First-principles data

formula, space group, theory, remark, highest optical phonon frequency at Γ [1/cm]
Hg2Be5S7, "I-4m2, tetragonal", GGA-PBEsol, without LO-TO splitting, 624